Computed values

| Formula | Space group | System | Functional | Result |
|---|---|---|---|---|
| CuLa2KTeS3 | Cmcm, No. 63 | - | PBEsol | PBEsol frequency of the softest mode among q = 0 optical phonons and cell-doubling phonons -7 1/cm |
| SrH2 | P4/nmm, No. 129 | temperature: 300, doping: 20 | r2SCAN's bands with HSE06's correction to the gap (with spin-orbit coupling) | calculated Eg with SOC (negative values indicate band overlap) 4.03 eV |
| ReMg4N5 | I4/m, No. 87 | - | r2SCAN+rVV10 | hole effective mass in the heaviest direction 0.65 m_0; splitting between the top two valence bands at the VBM 0.00 eV; minimum energy separation to the next conduction band for states near the CBM 1.10 eV; smallest energy separation to the next band among states near the valence band maximum 0.00 eV; limited density-of-states mass mde for electrons 0.76 m_0 |
| Bi2LaTe2I5 | P2_1/m, No. 11 | - | HSE06 with spin-orbit coupling | ΔE_valley (VBM, HSE06) 0.000 meV |
| PtSnSe | R3 | - | r2SCAN | static εr 27.6 |
| SnNb12Ge2Te | Fm-3, No. 202 | - | r2SCAN | calculated density 8.80 g/cm3; ΔE vs. competing phases 44 meV/atom; atomisation energy per atom 5.94 eV atom⁻¹; density of states at the Fermi energy 1.07 per eV per atom |
| Sn2Hg2BaNa | P-6m2, No. 187 | - | PBE | calculated density 7.45 g/cm3; ΔE vs. competing phases 5 meV/atom; atomisation energy per atom 2.03 eV atom⁻¹; density of states at the Fermi energy 0.42 per eV per atom |
| BaSbSe2F | P2_1/m, No. 11 | - | r2SCAN+rVV10 | calculated band gap 0.41 eV |
| K2NaB3F12 | P-3c1, No. 165 | - | r2SCAN+rVV10 | minimum optical phonon frequency at q = 0 12 1/cm; frequency of the highest optical mode at the Γ point (LO–TO splitting included) 1155 1/cm |
| C14 Laves phase Re2Y | - | - | r2SCAN | total magnetic moment per atom 0.00 Bohr magnetons per atom |
| Cd2Sr3 | P4/mbm, No. 127 | - | r2SCAN, from the optical spectrum | Drude plasma frequency 3.18 eV |
| PbLi2S2 | P-3m1, No. 164 | - | r2SCAN+rVV10 | electron Fröhlich coupling constant α 1.96; binding energy of the large electron polaron 62.7 meV; Fröhlich hole–LO-phonon coupling constant α 1.94; hole Fröhlich polaron binding energy E_pol 61.8 meV; ⟨ħω_LO⟩ 31 meV; zero-frequency permittivity ε(0) used in polaron modelling 25.6 |
| VHgO3 | P-1, No. 2 | - | r2SCAN | ion-clamped dielectric constant 5.63 |
| Al3RbTe5 | Cm, No. 8 | - | r2SCAN with spin-orbit coupling | VBM spin splitting (r2SCAN) 6 meV; αR (VBM, r2SCAN) 0.05 eV Å; single-axis spin fraction at the valence band edge in r²SCAN 66 %; r2SCAN overall share of valence-band-edge spins along a single axis 65 %; conduction-band-edge spin splitting calculated with r²SCAN 2 meV |
| GaAg2 | P-6m2, No. 187 | - | r2SCAN | calculated band gap 0.00 eV |
| Al3ZnLiAs4 | P6_3mc, No. 186 | - | HSE06+D3 | mean atomic volume 20.1 Å³/atom |